{"formula": "trigonal As2 Mg2 Sr1", "sg": "P-3m1, No. 164", "case": "(11-20) facet, film 17.6 angstroms in thickness", "xc": "vdW-DF-cx", "remark": "doubtful: it includes the strain energy of another functional's geometry", "surface energy σ [J/m²]": 1.0}
{"formula": "monoclinic N1 Nb1 O3 Zr1", "sg": "P21, No. 4", "case": "(100) facet, film 5.0 angstroms in thickness", "xc": "HSE06", "mean nearest-neighbour (NN) spacing [Å]": 1.945, "distance between the top and bottom atomic planes of the slab [Å]": 4.248, "minimum distance between any two atoms [Å]": 1.835}
{"formula": "tetragonal Au1 N1 Rh1 Sr2", "sg": "P4/mmm, No. 123", "xc": "PBEsol", "density of states within about 0.4 eV of the Fermi energy [states/eV per atom]": 0.377, "polycrystalline shear modulus in the Voigt-Reuss-Hill approximation [GPa]": 39.12, "E_Hill [GPa]": 100.3, "second-order elastic constant C11 [GPa]": 120.3, "second-order elastic constant C12 [GPa]": 26.70, "second-order elastic constant C13 [GPa]": 37.97}
{"formula": "trigonal diplatinum silicide (Pt2Si)", "sg": "P31m, No. 157", "case": "point defect Pb_Si (9-fold site), substitution level 1/9", "xc": "r2SCAN", "density of states within about 0.4 eV of the Fermi energy [states/eV per atom]": 0.173}
{"formula": "tetragonal Ge1 Pt1 Ru3 Si3", "sg": "P4mm, No. 99", "case": "(110) facet, film 10.6 angstroms in thickness", "xc": "SG4", "work function [eV]": 4.8}
{"formula": "monoclinic Bi1 Cu1 S3 Sr1", "sg": "P21/m, No. 11", "case": "(010) facet, film 5.9 angstroms in thickness", "xc": "r2SCAN", "electron affinity (EA) [eV]": 3.6}
{"formula": "YIr2Si2", "sg": "Cmme", "case": "Ta substituting for Y, 1 in 6", "xc": "LAK", "remark": "doubtful: it includes the strain energy of another functional's geometry", "substitutional energy [eV]": 2.9}
{"formula": "Cs2TcF6", "sg": "P-3m1", "case": "neutral F interstitial, 27-atom cell", "xc": "r2SCAN", "largest atomic shift in the host crystal [Å]": 1.786}
{"formula": "tetragonal Co1 Ir1 Ti6", "sg": "I4/mmm, No. 139", "case": "(100) facet, film 6.4 angstroms in thickness", "xc": "PBEsol", "surface energy σ [J/m²]": 2.1}
{"formula": "trigonal C1 Hf4 N3", "sg": "P-3m1, No. 164", "case": "(11-20) facet, film 7.9 angstroms in thickness", "xc": "r2SCAN", "density of states within about 0.2 eV of the Fermi energy [states/eV per atom]": 0.485}
{"formula": "tetragonal Pt5 Sb1 Zr1", "sg": "P4/mmm, No. 123", "case": "point defect Sc_Zr, substitution level 1/4", "xc": "mBEEF", "remark": "doubtful: it includes the strain energy of another functional's geometry", "substitutional energy [eV]": -0.3}
{"formula": "CaCo2Si2N", "sg": "I4/mmm", "xc": "HSE06", "density of states within about 0.4 eV of the Fermi energy [states/eV per atom]": 0.371}